According to r2SCAN+rVV10//rev-vdW-DF2, SiHF₃* → SiHF₂* + F* on Rh(111) (remark: not checked against measurements; the slab's lower magnetic state isn't used) has an energy change of the surface reaction, each species adsorbed on its own of 0.51 eV. At the HSE06-D3(BJ)//r2SCAN+rVV10 level, the reaction O-[C4H12NSi]* + Hf(NMe2)4 → O-Hf(NMe2)3* + [C4H12NSi]NMe2 (Hf(NMe2)4 = tetrakis(dimethylamido)hafnium) at a full inhibitor layer of bis(dimethylamino)dimethylsilane (bound by SiMe2(NMe2)2 + H* → SiC4H12N* + C2H7N; 1.7 per nm²) on amorphous HfO₂ film surface with an areal OH density of 6.7/nm² (1.19 nm² cell) (remark: not checked against measurements; one patch of a glass that a learned potential made; other bonds change too) shows an energy of the adsorbed products relative to the separated reactants of 0.09 eV and a reaction energy between isolated reactants and isolated products of -0.43 eV. According to rev-vdW-DF2//r2SCAN+rVV10, the reaction Ru(EtCp)* + H2 → RuH(EtCp)* + H* (with that H on an atom that held the fragment) on amorphous Si3N4 with 4.3 NH2 and 4.3 NH per nm², carrying the product of N-H* + Ru(EtCp)(dmpd) → N-Ru(EtCp)* + Hdmpd (1.16 nm² cell) (remark: not checked against measurements; its edge-sharing tetrahedra may be unusually reactive; one patch of a glass that a learned potential made; the precursor's own reaction is doubtful; the reference surface relaxed to a lower form; the slab has a lower form) has an energy of the adsorbed products relative to the separated reactants of -0.23 eV. At the optB88-vdW//rev-vdW-DF2 level, the reaction C2H5* + O* → C2H4* + OH* on Pt(111) (remark: not checked against measurements) shows an energy change of the surface reaction, each species adsorbed on its own of -0.21 eV. According to HSE06-D3(BJ)//r2SCAN+rVV10, the reaction O-H* + Ru(EtCp)(dmpd) → O-Ru(dmpd)* + EtCpH (Ru(EtCp)(dmpd) = (2,4-dimethylpentadienyl)(ethylcyclopentadienyl)ruthenium) on amorphous SiO₂ film surface with an areal OH density of 4.1/nm² (1.45 nm² cell) (remark: not checked against measurements; one patch of a glass that a learned potential made; the slab has a lower form) has an energy of the adsorbed products relative to the separated reactants of -0.18 eV, a reaction energy between isolated reactants and isolated products of 1.25 eV and an energy required to desorb the gaseous product of 1.42 eV. At the RPBE//rev-vdW-DF2 level, Cl transfer from adsorbed SiCl₃OC(CH₃)(CHC(CH₃)(O)) to the Si-terminated PtSi(011) surface (lattice constants b < a < c) to give SiCl₂OC(CH₃)(CHC(CH₃)(O))* and Cl* (remark: not checked against measurements; a lower, chelated state may have been missed) shows an energy change of the surface reaction, each species adsorbed on its own of -1.13 eV. According to optB88-vdW//rev-vdW-DF2, the reaction Al(iPr-amd)I* → Al(iPr-amd)* + I* on Al/Ni-terminated NiAl(110) (iPr-amd: N,N'-diisopropylacetamidinate) (remark: this method puts whole depositions too far uphill; a bond is so stretched that an adsorbate may be little more than its pieces) has an energy change of the surface reaction, each species adsorbed on its own of -0.05 eV. According to r2SCAN on r2SCAN+rVV10 geometries, the reaction P-O + NH3 → P-NH2 + H-O of one molecule with one P-O bond in phosphosilicate glass with one P to eight Si (modelled as Si32P4O74) (at one 1.56 Å bond picked as typical, with the attacked P bonded to 4 O, and the leaving O to 1 P and 1 Si at an angle of 143° to the bond) (remark: the same calculation in r2SCAN+rVV10 missed its lab check on reaction energies; the glass is a bond-switching model) has an E(product) − E(empty glass) − E(free molecule) of 0.21 eV.